* Ga6Te3SeS2, atomically thin sheet: PBEsol average in-plane Young's modulus of the sheet 65.44 N/m
* HAlSO, sheet: PBE+D4 average in-plane Young's modulus of the sheet 151.6 N/m
* HfSTe, atomically thin sheet: PBE average in-plane Young's modulus of the sheet 61.00 N/m
* Si3C5, sheet: PBEsol (remark: doubtful) average in-plane Young's modulus of the sheet 184.4 N/m
* Hf2ZrSeS5, sheet: PBEsol average in-plane Young's modulus of the sheet 76.28 N/m
* In3Ga3SeS2Te3, sheet: PBEsol average in-plane Young's modulus of the sheet 50.83 N/m
* HfTe2, atomically thin sheet: r2SCAN+rVV10 (remark: doubtful: differences from other cells or methods may come from unequal k-meshes, smearings or other settings) average in-plane Young's modulus of the sheet 53.33 N/m
* AlP, sheet: PET-OMAD-S+D3(BJ) (machine-learned potential) average in-plane Young's modulus of the sheet 55.90 N/m